DFT results

Crystal & Space group & Case & expt. & Theory & Remark & Enthalpy of formation [eV per atom] \\
\hline
LiSc2NbO6 & P21/c & - & - & r2SCAN+D3(BJ) & - & -3.3 \\
Fe2 Ni1 & Immm, No. 71 & - & - & r²SCAN & doubtful: it relaxed to a cell whose proportions differ from the given one's by over 8% & 0.0 \\
S1 Sn1 & P4/nmm, No. 129 & started as P4/nmm & S1 Sn1 (Pnma): formation enthalpy -100 kJ/mol (298 K) & rev-vdW-DF2 & - & -0.5 \\
Sc2FeC2 & C2/m & - & - & PBEsol & - & -0.5 \\
Al2 Hf1 N4 V1 & R3m, No. 160 & - & - & SevenNet-l3i5 (machine-learned potential) & - & -1.3 \\
Ba2 In2 O5 & C2/m, No. 12 & - & - & MACE-MPA-0 (machine-learned potential) & - & -2.1 \\
Ag3 Co3 Cu1 Ni1 & P-4m2, No. 115 & - & - & LDA & doubtful: it includes the strain energy of another functional's geometry & 0.4 \\
Mn4 Nb1 Ti3 & Pmmm, No. 47 & - & - & BEEF-vdW & doubtful: it includes the strain energy of another functional's geometry & -0.2 \\
BaCu4P2 & R-3m & - & - & PBEsol & - & -0.4 \\
Ag1 Au3 La4 & Pmm2, No. 25 & - & - & HSE06 & - & -0.7 \\
Co5 Mo1 Rh1 Ta1 & P4/mmm, No. 123 & - & - & LDA & doubtful: it includes the strain energy of another functional's geometry & -0.2 \\
ordered Ge$_{0.75}$Si$_{0.25}$C & P-6m2, No. 187 & - & - & mBEEF & doubtful: it includes the strain energy of another functional's geometry & 0.6 \\